Computed values

tetragonal Rh$_2$TaMg in No. 139, point defect V$_\text{Ta}^{×}$, 32-atom cell, μ$_i$ = μ$_i$(pure element) by DFT-r2SCAN -> defect formation energy 2.29 eV
KOsOCl4 in P-1 by HSE06+D3(BJ) -> maximum spin magnetic moment on a single atom 0.748 μB
Be3ZnO4 in I-42m by B3PW91 -> theoretical maximum gap around the Fermi energy 6.589 eV, theoretical energy gap between occupied and unoccupied states 6.589 eV
tetragonal ZnRaPF in No. 129 by LAK (remark: doubtful: it includes the strain energy of another functional's geometry) -> E$_f$ -2.05 eV atom⁻¹
orthorhombic Ag$_3$CaSr in No. 63 by PET-MAD-S 1.6 (machine-learned potential) -> E$_f$ -0.29 eV atom⁻¹
triclinic In$_6$P$_2$As$_3$Sb in No. 1, point defect Si$_\text{P}$ (site 1 of 2), 1 out of 4 by DFT-HSE06 -> theoretical maximum gap around the Fermi energy 0.213 eV, theoretical energy gap between occupied and unoccupied states 0.000 eV
W3Ni2N in P4132, C substituting for N, 1 in 4 by DFT-PBEsol -> density of states within about 0.4 eV of the Fermi energy 0.630 states/eV per atom
NaLiMnIBr3 in P1 by DFT-PBEsol -> incompressibility 6 GPa
orthorhombic AlCr$_5$ in No. 65, point defect Ge$_\text{Al}$, 1 out of 4 by vdW-DF2 (remark: doubtful: the moment doesn't fit the electron count, so bands are partly filled on this k-mesh) -> net μ$_{spin}$ per cell 10.54 μB, maximum spin magnetic moment on a single atom 1.810 μB
cubic AlNi$_2$V in No. 225, point defect Cu$_\text{Ni}$, 1 out of 16 by optB88-vdW (remark: doubtful: it includes the strain energy of another functional's geometry) -> ΔE$_{sub}$ 0.65 eV
BaFeSi3 in I4mm, (100) surface, 10.6 Å film by DFT-HSE06 -> density of states within about 0.2 eV of the Fermi energy 0.230 states/eV per atom, spin polarization P close to the Fermi level 11.21 %, maximum spin magnetic moment on a single atom 2.793 μB
post-perovskite MgGeO$_3$, point defect Ag$_\text{Mg}$, 1 out of 6 by MGGAC -> net μ$_{spin}$ per cell 1.001 μB, maximum spin magnetic moment on a single atom 0.508 μB
monoclinic CdMg$_5$S$_6$ in No. 12, (010) facet, thickness t = 11.1 Å by DFT (LDA) (remark: doubtful: it includes the strain energy of another functional's geometry) -> surface formation energy 1.06 J/m²
CaC6 in P63/mmc, neutral C vacancy, 42-atom cell by HISS -> density of states within about 0.4 eV of the Fermi energy 0.160 states/eV per atom
La2IrPt3Ga4 in P-4m2, neutral H interstitial, 30-atom cell, from the pure elements by DFT-PBEsol -> defect formation energy -0.09 eV
tetragonal Pd$_3$Pt$_4$Ru in No. 139, (100) facet, thickness t = 7.7 Å by MACE-MPA-0 (machine-learned potential) -> surface formation energy 1.94 J/m²